Simulation summary

When diffusion of In along the fcc Rh Σ5 (310)[001] symmetric tilt GB is calculated with PBEsol (remark: the same calculation in r2SCAN missed its lab check), the segregation energy relative to the most stable site in bulk Rh (negative = favourable) is -0.77 eV.